Calculated properties

At the r²SCAN level, MoCa3O6 (No. 148) (at a temperature of 600 K) shows a 50% thermal conductivity accumulation frequency of 69 cm^-1 and a 90% thermal conductivity accumulation frequency of 174 cm^-1.
At the r²SCAN level, YInAs2O8 (No. 119) shows an O c-axis RMS displacement at 298 K of 0.080 Å and a r.m.s. amplitude of thermal vibration of O transverse to the c-axis at T = 298 K of 0.102 Å.
At the r2SCAN+rVV10 level, δ-gallium selenide (at a temperature of 300 K) shows a single-grain lattice thermal conductivity κl (a axis, 100 nm grain) of 12 W m⁻¹ K⁻¹, an intragrain lattice thermal conductivity along b for a grain size of 100 nm of 12 W m⁻¹ K⁻¹ and a single-grain lattice thermal conductivity κl (c axis, 100 nm grain) of 0.57 W m⁻¹ K⁻¹.
According to r²SCAN, Al4La2O9 (No. 55) has a ΔE_hull of 115 meV atom⁻¹, a cohesive energy of 6.59 eV atom⁻¹ and a mass density of 4.84 g/cm^3.
According to r2SCAN+rVV10 and r2SCAN, MgCaSrP2 (No. 36) has an elastic modulus c44 of 33.9 GPa, an elastic modulus c55 of 43.3 GPa and an elastic modulus c66 of 47.4 GPa.
At the r2SCAN+rVV10 level, MnS2 (manganese disulfide) (No. 164) (at a temperature of 300 K) shows a median mean free path (MFP) of heat-conducting phonons of 72 nm, a median speed of heat-carrying phonons of 3.2 km s⁻¹ and a median phonon lifetime (heat-carrying modes) of 18 ps.
According to r2SCAN and r2SCAN+rVV10, In2YLaSe4 (No. 10) has a static relative permittivity of 31.0.
According to r2SCAN+rVV10, GaS2 (P-1) (at 300 K) has a median mean free path (MFP) of heat-conducting phonons of 30 nm, a median speed of heat-carrying phonons of 2.5 km s⁻¹ and a median phonon lifetime (heat-carrying modes) of 12 ps.
At the r²SCAN level, winstanleyite (titanium tellurite) shows a one-dimensional rms displacement of Ti atoms at 298 K of 0.077 Å, a one-dimensional rms displacement of Te atoms at 298 K of 0.089 Å and a one-dimensional rms displacement of O atoms at 298 K of 0.104 Å.
According to r2SCAN+U, Ta2FeBa3O9 (No. 12) has a mean atomic volume of 13.9 Å³ per atom.
At the r²SCAN level, Sc3GeN (P4/mbm) shows a % change in a per 1% change in cell volume of 0.32 and a relative change in cell parameter c (%) for a relative volume change of 1% of 0.37.
According to r2SCAN+U, VNaK2F6 (No. 166) has a ΔE_hull of 0.0 meV atom⁻¹ and a mass density of 3.10 g/cm^3.
At the HSE06 + SOC level, BeGeAsP (No. 9) shows an intrinsic Seebeck coefficient at 900 K with DOS scattering of 71 μV K⁻¹.
At the r2SCAN+rVV10 level, PbIBr (lead bromide iodide) (No. 62) shows a Pb phonon band center of 52 cm^-1, an I phonon band center of 71 cm^-1 and a Br phonon band center of 100 cm^-1.
According to r²SCAN, CdMgSi2P4 (No. 82) (at a temperature of 600 K) has an upper cut-off frequency enclosing 50% of the integrated spectral thermal conductivity κ(ω) for 100 nm grains of 68 cm^-1 and an upper cut-off frequency enclosing 90% of the integrated spectral thermal conductivity κ(ω) for 100 nm grains of 219 cm^-1.
At the r2SCAN+U level, MnMgGe2O6 (No. 15) (at a temperature of 600 K) shows a single-grain lattice thermal conductivity κl (a axis, 100 nm grain) of 2.8 W m⁻¹ K⁻¹, an intragrain lattice thermal conductivity along b for a grain size of 100 nm of 2.3 W m⁻¹ K⁻¹ and a single-grain lattice thermal conductivity κl (c axis, 100 nm grain) of 3.9 W m⁻¹ K⁻¹.